Crystal; Symmetry; System; Method; Remark; Result; lab value
SICl; P1; -; HSE06+D3; without LO-TO splitting; highest-frequency Γ mode without LO–TO splitting 512 cm^-1; -
Sr2SiO4; I4/mmm; -; DFT-r2SCAN; -; "ρ_calc 5.285 g/cm^3; average nearest-neighbor distance 2.028 angstrom; lattice parameter a 3.705 angstrom; lattice constant c 12.24 angstrom; average Sr-site bond length (9 nearest neighbors) 2.587 angstrom"; Sr2SiO4 (phase not stated): density 4.5 g/cm³
MnCo4; I4/m; -; HISS; doubtful: it relaxed to a cell whose proportions differ from the given one's by over 8%; "electronic density of states near the Fermi level (within about 0.4 eV) 0.265 states/eV per atom; spin polarization near the Fermi level -20.25 %; max. atomic spin moment ms 4.121 μ_B"; -
ScTiPt2; P4/mmm; -; DFT-PBEsol; -; "electronic density of states near the Fermi level (within about 0.2 eV) 1.027 states/eV per atom; mean magnitude of the group velocity on the Fermi surface 3.601 10⁵ m/s; unscreened plasma energy averaged over polarisation directions 5.215 eV; in-plane Drude plasma frequency 6.023 eV; bare c-axis plasma frequency ωp,c 3.006 eV; product of resistivity and electron mean free path, averaged over directions 8.193 10⁻¹⁶ Ω m²"; -
VRuNiAu; Pmmm; on the lattice of VRuPtAu; DFT-PBEsol; without LO-TO splitting; highest-frequency Γ mode without LO–TO splitting 205 cm^-1; -
V2Te; P4/nmm; -; r²SCAN+D3(BJ); -; "lattice parameter a 3.214 angstrom; lattice constant c 10.36 angstrom; ρ_calc 7.123 g/cm^3; average nearest-neighbor distance 2.659 angstrom"; -
ordered Hf0.5Zr0.5V5; C2/m; -1.6% biaxial strain in the (001) plane; DFT-PBEsol; -; "electronic density of states near the Fermi level (within about 0.4 eV) 1.598 states/eV per atom; elastic strain energy 2.986 meV per atom; mean in-plane stress (negative in compression) -2.304 GPa"; -
MnFeAuC; P2/m; -; HSE12; doubtful; mixing enthalpy with respect to R-3m Mn2AuC and R-3m Fe2AuC 0.613 meV per atom; -
Mg2Sc2MoWO8; C2/m; at 10 GPa; DFT-PBEsol; "not the ground state; without LO-TO splitting"; highest-frequency Γ mode without LO–TO splitting 714 cm^-1; -
LaRu2Ge2N; Fmmm; -; DFT (LDA); -; electronic density of states near the Fermi level (within about 0.4 eV) 0.540 states/eV per atom; -
Ti2S2SeTe; P3m1; -; optB88-vdW; -; formation enthalpy -1.27 eV per atom; -
AgCuHgPbTe4; I-4; -; DFT-HSE06; -; formation enthalpy -0.20 eV per atom; -
LiCd2GaS4; I-42m; -1.5% biaxial strain in the (001) plane; PET-OMat-S (machine-learned potential); -; cell volume per atom 23.0 Å³ per atom; -
ordered W0.5Mo0.5Si2; P4/mmm; -; DFT-PBEsol; -; out-of-plane (c-axis) ρλ product 41.76 10⁻¹⁶ Ω m²; -
SrAgPdSi2; I-4m2; -; DFT-PBEsol; -; calculated band gap Eg 0.00 eV; -
Ag2MgGeSe2Te2; C2; -; SevenNet-0 (machine-learned potential); -; formation enthalpy -0.37 eV per atom; -